First-principles data

* PdSi₆₄ (space group P-43m, #215): HSE06 with spin-orbit coupling where it matters, averaged at 300 K, over all directions HSE06 mean hole effective mass mh* 0.39 m_e